First-principles data

Q: What does r²SCAN+rVV10 give for a free-standing (101) slab of polar orthorhombic (Pca21) Hf0.5Zr0.5O2 with 8 cation layers (c-axis polarization, plane-by-plane Hf/Zr alternation, top and bottom each with 3 × (2 F in place of one O) per 37 Å² cell) (remark: not checked against measurements; includes the effect of the field from its faces' net charge)?
A: The excess stress per face along the cell's 5.04 Å edge (positive if tensile) is -0.75 N/m, the excess stress per face perpendicular to the cell's 5.04 Å edge (positive if tensile) is -2.17 N/m and the magnitude of the shear excess stress per face along the cell's 5.04 Å edge is 1.86 N/m.

Task: estimate the RPBE//rev-vdW-DF2 result for SiI2* on Co/Si-terminated CoSi(100) (remark: the same calculation in rev-vdW-DF2 missed its lab check on binding energies; some starts fell apart, so it may be short-lived).
Answer: harmonic free energy of adsorption at 10 Pa (200 °C) -1.03 eV, harmonic free energy of adsorption at 10 Pa (300 °C) -0.76 eV and harmonic free energy of adsorption at 10 Pa (400 °C) -0.49 eV

Q: What does LAK on r²SCAN geometries give for a Zn atom (neighbours O at 1.95, 1.96 and 2.07 Å; nearest metal Ga at 2.96 Å; 2.04 Å from the defect) with the most spin in its sphere at an O vacancy (charge +1; the missing O was bonded to 1 In and 2 Zn; nearest metals Zn at 1.9 Å, Zn at 2.0 Å, In at 2.7 Å, Ga at 3.6 Å and Zn at 3.6 Å) in a-InGaZnO4 (cooling rate 270 K/ps) (remark: a learned potential made the glass; this form is never the stable one in HSE06)?
A: The net s spin on the atom (in its PAW sphere) is 0.063 electrons, the net p spin on the atom (in its PAW sphere) is 0.046 electrons and the net d spin on the atom (in its PAW sphere) is 0.003 electrons.

Q: What does RPBE//rev-vdW-DF2 give for dissociation of adsorbed SiH3CH3 into adsorbed SiH2CH3 and an adsorbed H atom on Si-terminated PtSi(011) (axes b < a < c) (remark: the reactant is unbound in this method, so this means little)?
A: The activation barrier from the adsorbed reactant is 0.42 eV.

Task: estimate the HSE06 ΔSCF result for an O atom (bonded to 2 Si at 1.59 to 1.62 Å with an angle of 144°; 1.7 Å from the defect's centre; 0.2 Å into the amorphous SiO2 from the interface) at a regular Si-Si bond with added Cl (charge -1; 1.1 Å into the Si from the interface) in a stack of SiO2/Si(001) (model 2) (remark: atoms' shifts narrowly missed their lab check; one small model of the interface; the passivant doesn't stay bonded at the defect).
Answer: core-level O 1s binding-energy shift (relative to the mean line inside the amorphous SiO2 without the defect) -1.30 eV

Task: estimate the B2GP-PLYP-D3(BJ)//ωB97X-D3(BJ) result for the gas-phase dissociative ionization e⁻ + AuMe(PMe3) → Au(PMe3) + CH3⁺ + 2 e⁻ (remark: not checked against measurements).
Answer: thermochemical threshold energy at 0 K 13.03 eV

Q: What does PBE0-D3(BJ)//ωB97X-D3(BJ) give for the gas-phase dissociation ZnMe(NSi2H6) → ZnMe + NSi2H6 (remark: not checked against measurements)?
A: The bond dissociation energy at 0 K is 3.93 eV.

Q: What does transition-state theory on rev-vdW-DF2//r²SCAN+rVV10 give for the reaction [C2H5O]* + MoO2Cl2 → Cl* + [C2H5O]MoO2Cl at a full inhibitor layer of ethanol (bound by EtOH + OH* → C2H5O* + H2O; 3.4 per nm²) on amorphous SiO2 with 4.1 OH per nm² (1.45 nm² cell, gas at 10 Pa) (remark: not checked against measurements; an unconfirmed saddle; one patch of a glass that a learned potential made; the slab has a lower form; with estimated vibrations)?
A: The Arrhenius activation energy of the reaction from the adsorbed state (400 °C) is 1.05 eV, the log10 of the rate constant of the reaction from the adsorbed state in s⁻¹ (400 °C) is 3.7, the log10 of the reverse rate constant in s⁻¹ (400 °C) is 9.4 and the log10 of the reaction probability per collision (400 °C) is -10.3.

Task: estimate the r2SCAN meta-GGA result for the fcc Cu(111) / Mo-terminated W5Si3-type Mo5Si3(110) junction (listed from the bottom up, matched at 12:2 surface cells, strained by up to 1.9%, close-packed rows parallel) (remark: this method missed its lab check; an idealized interface).
Answer: work of adhesion (between the lower Cu and the upper Mo5Si3) 3.41 J/m²

Task: estimate the transition-state theory on optB88-vdW//r²SCAN+rVV10 result for TaCl5 adsorbed on a full inhibitor layer of (dimethylamino)trimethylsilane (bound by SiMe3(NMe2) → SiC5H14N* + ½ H2; 2.0 per nm²), less one molecule per cell, on clean Mo(110) (slab cell with a surface area of 1.54 nm²) (remark: not checked against measurements; with estimated vibrations).
Answer: Arrhenius activation energy of molecular desorption (400 °C) 4.32 eV, log10 of the rate constant of molecular desorption in s⁻¹ (250 °C) -24.0, log10 of the rate constant of molecular desorption in s⁻¹ (400 °C) -14.7 and log10 of the rate constant of molecular desorption in s⁻¹ (550 °C) -8.9

Q: What does PW6B95-D3(BJ)//ωB97X-D3(BJ) give for the gas-phase protolysis Pt(MeCp)(CH3)3 + N2H4 → Pt(NH2NH)(MeCp)(CH3)2 + CH4 (remark: the same calculation in ωB97M-V missed its lab check on transition metals' reaction enthalpies)?
A: The reaction enthalpy at 298 K is -8.0 kJ/mol.

Task: estimate the rev-vdW-DF2 result for CCHCHCHCCHC on the (211) surface of rhodium.
Answer: net Bader charge on the adsorbate -0.87 e, work function change on adsorption (one adsorbate per 1.07 nm²) -0.71 eV and highest harmonic wavenumber of the adsorbate 3074 cm-1